Compound	Symmetry	Theory	E_form [eV per atom]
TiAu2Zn2 intermetallic	No. 63	PET-OMAD-S (machine-learned potential)	-0.31
Mg3Y3Au2Ag intermetallic	No. 189	HSE06	-0.59